DFT results

Task: estimate the optPBE-vdW result for the CaPd4Sn2 (101) surface (I4/mcm) (film 8.7 angstroms in thickness).
Answer: N(E) within ~0.2 eV of EF 0.451 states/eV per atom

Q: What does r2SCAN+rVV10 give for the (100) surface of BaCoSi (P4/nmm) (5.8 Å film)?
A: The WF is 2.2 eV.

Task: estimate the DFT (PBEsol) result for the (100) surface of Na2CrO4 (I-42m) (13.8 Å film).
Answer: computed VBM–CBM gap 2.7 eV

Task: estimate the r2SCAN+SOC result for a neutral zirconium antisite on the hafnium site in HfZr3CN3 (P4mm) (32-atom simulation cell).
Answer: N(E) within ~0.4 eV of EF 0.283 states/eV per atom

Q: What does HSE06 hybrid DFT give for the ZrCu2Ga (110) surface (Fm-3m) (film 4.3 angstroms in thickness)?
A: The N(E) within ~0.2 eV of EF is 0.585 states/eV per atom.

Task: estimate the DFT (PBEsol) result for Fe3PtNi4 (Cmmm).
Answer: K0 224 GPa

Q: What does r2SCAN meta-GGA give for phosphorus on the sulfur site (next to 4 Zn) in MgZn2S3 (P31m) (site fraction 1/18)?
A: The ΔE_sub is 2.7 eV.

Q: What does r2SCAN meta-GGA give for neutral oxygen at an interstitial site in MoIr2Al8 (Immm) (44-atom simulation cell)?
A: The N(E) within ~0.4 eV of EF is 0.228 states/eV per atom.

Task: estimate the DFT (PBEsol) result for the Au5Ag6Ga (001) surface (Immm) (film 6.0 angstroms in thickness) (remark: doubtful).
Answer: N(E) within ~0.2 eV of EF 0.358 states/eV per atom

Q: What does HSE06 hybrid DFT give for a neutral Zn vacancy (site 3 of 4) in Zn7Ga3 (P-1) (30-atom cell)?
A: The N(E) within ~0.4 eV of EF is 0.233 states/eV per atom.

Task: estimate the mBEEF result for a neutral hafnium antisite on the vanadium site (site 1 of 4) in HfV8W3 (P3m1) (pure-element reservoirs, 36-atom supercell) (remark: doubtful: it includes the strain energy of another functional's geometry).
Answer: formation energy 1.0 eV

Q: What does HSE06 hybrid DFT give for La2CoAlO6 (R-3)?
A: The computed HOMO-LUMO gap is 3.945 eV.